Calculated properties

HSE06+D3 run on WSTe (Pm), sheet, 1 layer finished: calculated band-gap energy = 1.8 eV
HSE06 run on Sr4Ca3Zn2 (C2/m), (010) surface plane, 6.3-Å-thick slab finished: calculated band-gap energy = 0.0 eV
PBEsol+D3(BJ) run on La2AsSb (P4/mmm), (110) surface plane, 18.9-Å-thick slab finished: calculated band-gap energy = 0.0 eV
HSEsol run on Hg5Se3Te2 (Imm2), (010) surface, 11.1 Å film finished: calculated band-gap energy = 0.8 eV
HSE06 run on BiTeS (C2/m), (110) surface plane, 16.4-Å-thick slab finished: calculated band-gap energy = 0.0 eV
HSE06 run on Ta6Zn7 (R-3m), (10-11) surface plane, 4.3-Å-thick slab finished: calculated band-gap energy = 0.0 eV
HSE06 run on TiRu4Ge3 (I4/mmm), (100) surface plane, 4.2-Å-thick slab finished: calculated band-gap energy = 0.0 eV
HSE06 run on Sc3Pd2Al4 (P-6) finished: calculated band-gap energy = 0.0 eV
r2SCAN run on Rb2MnCu2Te4 (C2/m), (001) surface plane, 9.6-Å-thick slab finished: calculated band-gap energy = 0.0 eV
PBEsol run on Ca3IrAl3Si2 (P-62m), (10-10) surface, 17.8 Å film finished: calculated band-gap energy = 0.0 eV
PBEsol run on LuNbO4 (lutetium niobate) (C2/m), (001) surface plane, 6.7-Å-thick slab finished: calculated band-gap energy = 3.7 eV
HSE06 run on Na2AuCoO4 (Amm2) (remark: not the ground state) finished: calculated band-gap energy = 3.1 eV
DD-r2SCANH run on AlSbO4 (aluminum antimonate) (Pnc2) finished: calculated band-gap energy = 5.1 eV
HISS run on Pb2SnSSe2 (P-3m1) finished: calculated band-gap energy = 0.5 eV
r2SCAN+SOC run on CuIn5 (I4/mcm), (100) surface plane, 10.4-Å-thick slab finished: calculated band-gap energy = 0.0 eV
HSE06 run on SrCuSn2 (Cmcm), (001) surface plane, 6.8-Å-thick slab finished: calculated band-gap energy = 0.0 eV
HSE06 run on Co4Si3Ge (Cm) finished: calculated band-gap energy = 0.0 eV
PBEsol run on rocksalt sodium hydride, (001) surface plane, 11.9-Å-thick slab finished: calculated band-gap energy = 3.3 eV
GW (G0W0@r2SCAN) run on YSc3AlN5 (Imm2) finished: calculated band-gap energy = 1.2 eV
HSE06 run on PbSe (lead selenide) (P63/mmc), (11-20) surface plane, 8.4-Å-thick slab finished: calculated band-gap energy = 1.2 eV [measured: bulk PbSe (Fm-3m): band gap 0.28 eV (direct)]
BEEF-vdW run on CsYbI3 (Pnma), (100) surface plane, 8.6-Å-thick slab (remark: 4f levels left out) finished: calculated band-gap energy = 3.5 eV
HSE06 run on V2Te3 (R-3) (remark: not the ground state; doubtful: the cell isn't fully relaxed) finished: calculated band-gap energy = 0.0 eV
TM run on Al2Co2Ni2CuAg (Cmmm) finished: calculated band-gap energy = 0.0 eV
HSE06 run on Pu2SbP (P4/mmm) finished: calculated band-gap energy = 0.0 eV
PBEsol run on LaRu2GeP (I4mm), (100) surface plane, 6.2-Å-thick slab finished: calculated band-gap energy = 0.0 eV
HSE06 run on InAl3As4 (P3m1), (11-20) surface plane, 10.2-Å-thick slab finished: calculated band-gap energy = 2.0 eV
HSE06 run on Zr2TiGeO8 (Imm2), (010) surface, 9.9 Å film finished: calculated band-gap energy = 3.5 eV
HSEsol+SOC run on Ca4LaSe5, (001)-oriented slab, ≈15-Å-thick layer, film plane {100} in the underlying cubic frame, outermost Ca exchanged for Zn finished: calculated band-gap energy = 0.0 eV
optB86b-vdW run on IrNiCuAl, (110)-oriented slab, roughly 8 angstroms thick finished: calculated band-gap energy = 0.0 eV
HSE12s run on MoTlOCl4 (C2), free-standing 2D crystal, 1 ML finished: calculated band-gap energy = 2.2 eV
HISS+SOC run on Ca6GaAl, (100) film, about 13 Å thick ({110} on the underlying tetragonal axes), with Zn for the outermost Al finished: calculated band-gap energy = 0.0 eV
HISS run on Mg4In5Ga, (001)-oriented slab, roughly 14 angstroms thick, using the ordered phase's crystallographic axes, outermost indium atoms replaced by aluminum finished: calculated band-gap energy = 0.0 eV